Calculated properties

According to r2SCAN meta-GGA, monoclinic Ni4SiGe3 (Pm, monoclinic) (+2% biaxial strain in (001), no Poisson relaxation) has an electronic density of states near the Fermi level (within about 0.2 eV) of 0.294 states/eV per atom, a strain energy Es of 11.16 meV atom⁻¹ and an average in-plane stress (σxx + σyy)/2 (tensile > 0) of 6.726 GPa.

At the SCAN level, orthorhombic Pt4Ni2Ge3 (Amm2, orthorhombic) (remark: doubtful) shows an electronic density of states near the Fermi level (within about 0.2 eV) of 0.255 states/eV per atom.

According to DFT (PBE), tetragonal PtCoAl4 (P4/mmm, tetragonal) has an electronic density of states near the Fermi level (within about 0.2 eV) of 0.478 states/eV per atom.

At the revPBE level, orthorhombic W2VN3 (Immm, orthorhombic) (remark: not the ground state) shows an electronic density of states near the Fermi level (within about 0.2 eV) of 0.630 states/eV per atom, a spin polarization near the Fermi level of 39.41 % and a maximum local spin moment of 1.667 μB.